First-principles data

## Ga₂AlN₂As (Imm2)
rMS-RPBEl results
electronic density of states near the Fermi level (within about 0.2 eV): 0.086 states/eV per atom